Computed values

The reaction OH* + EtOH → OEt* + H2O (EtOH = ethanol) on amorphous TiO2 with 4.1 OH/nm² (1.46 nm² supercell, gas pressure 10 Pa) was studied in transition-state theory on rev-vdW-DF2//r2SCAN+rVV10 (remark: this method missed its lab check on sticking probabilities; a lower path may exist; one patch of a glass that a learned potential made; the saddle may be that of another motion), where its Arrhenius activation energy of the reaction from the adsorbed state (250 °C) equals 0.49 eV, its log10 of the rate constant of the reaction from the adsorbed state in s⁻¹ (250 °C) equals 9.3, its log10 of the reverse rate constant in s⁻¹ (250 °C) equals 12.6 and its log10 of the reaction probability per collision (250 °C) equals -0.7.